{"formula": "ordered Mg0.75Zn0.25S", "sg": "P-43m, No. 215", "xc": "AMSET without the carriers' screening of phonons (r²SCAN's bands fitted to HSE06's, with spin-orbit coupling)", "polar optical phonon (POP) fraction of intrinsic electron scattering at 900 K [%]": 96, "n-type power factor anisotropy at 900 K (AMSET, best-axis peak over worst-axis value at the same doping)": 1.0, "maximum n-type power factor along the best axis at 900 K (AMSET) [μW/(cm K²)]": 3.7, "electrical conductivity at an electron concentration of 10¹⁹ cm⁻³ and 900 K (AMSET) [S/cm]": 35, "AMSET carrier mobility at an n-type doping level of 10¹⁹ cm⁻³ and T = 900 K [cm²/(V s)]": 22}